YTaGa (space group #129) was studied in PBEsol, where its phonon-limited resistivity at 300 K equals 32.0 μΩ cm. Within PBEsol, NaIrS2 (space group #164) (remark: without LO-TO splitting) is found to have a top optical phonon of 343 cm-1. Within r²SCAN, HgGaAsS (space group #160) is found to have an energy of formation of -0.39 eV/atom. In3AlP3Sb (space group #160) was studied in PET-OMAD-S (machine-learned potential), where its lowest optical phonon at the zone centre (negative if imaginary) equals 52.20 cm⁻¹. Within r²SCAN, Ba2Ag5LaSe5S (space group #8) is found to have an energy of formation of -1.23 eV/atom. Within PBEsol, V2Mn3Al (space group Cmmm) (remark: doubtful) is found to have a lowest optical phonon at the zone centre (negative if imaginary) of 177.9 cm⁻¹. Sn3GeSe4 (space group Pm) (-1.5% uniaxial strain along [010]) was studied in HSE06, where its theoretical smallest direct gap equals 1.504 eV. Within HSEsol, Ca2ZnNi2 (space group #71) (+1.6% biaxial strain in the (100) plane) is found to have a volume of 19.0 Å³/atom. BiInSb2S6 (space group #8) was studied in HSE06+D3(BJ), where its lowest optical phonon at the zone centre (negative if imaginary) equals 53.70 cm⁻¹. Within BEEF-vdW, Co4S3OCl4 (space group #156) is found to have a theoretical band gap of 0.72 eV. Sr2AgSn3 (space group Cm) was studied in PBEsol, where its volume equals 27.9 Å³/atom. Within r²SCAN, LiZrPtGa (space group F-43m) is found to have a theoretical band gap of 1.60 eV. Within r²SCAN, RbLi2SbBr6 (space group #148) (-1.6% biaxial strain in the (0001) plane) (remark: without LO-TO splitting) is found to have a top optical phonon of 270 cm-1. Pb3Si4 (space group R-3m) was studied in PET-MAD-S 1.6 (machine-learned potential) (remark: without LO-TO splitting), where its top optical phonon equals 456 cm-1. RbTaF3 (space group #221) was studied in HSE06 (remark: doubtful: the cells may be in different spin or electronic states, so their differences needn't come from the stated change), where its energy of formation equals -1.76 eV/atom. Within Stillinger-Weber (force field), Zn2SeTe (space group P3m1) is found to have an elastic constant C44 of 28.31 GPa, a Poisson's ratio (Hill average) of 0.316, a longitudinal speed of sound in a polycrystal of 4.723 km/s, a transverse speed of sound in a polycrystal of 2.449 km/s and an elastic Debye temperature of 276.7 K. AuInSTe (space group #24) was studied in r²SCAN, where its density equals 6.884 g/cm³, its mean distance to the nearest neighbour equals 2.584 Å, its lattice constant a equals 6.089 Å, its lattice constant b equals 6.114 Å, its lattice constant c equals 12.22 Å and its mean distance from the Au site to its 4 nearest neighbours equals 2.641 Å. CdZn2In2O6 (space group #160) (at 5 GPa) was studied in HSE06, where its theoretical smallest direct gap equals 2.129 eV. Within r²SCAN, V7Cr (space group I4/mmm) (+3% biaxial strain in the (001) plane, other dimensions held) is found to have a mean distance to the nearest neighbour of 2.603 Å, a shortest distance from Cr to its first shell of neighbours of 2.596 Å and a longest distance from Cr to its first shell of neighbours of 2.596 Å. Within PBEsol, TiNbZn2 (space group P4/mmm) (-1% uniaxial strain along [100]) is found to have a lowest optical phonon at the zone centre (negative if imaginary) of 152.5 cm⁻¹. Sr4Au (space group #10) was studied in HSE06, where its volume equals 49.4 Å³/atom. InTi2C (space group #160) (on the lattice of MgTi2C) was studied in HSE12, where its density of states within about 0.2 eV of the Fermi level equals 0.227 states/eV per atom and its mean Fermi velocity equals 5.950 10⁵ m/s. Within rVV10, Hf2SnSTe4Se (space group #1) is found to have an energy of formation of -0.69 eV/atom. NaZnSeH (space group #166) was studied in PET-OMAD-S (machine-learned potential) (remark: without LO-TO splitting), where its top optical phonon equals 1603 cm-1.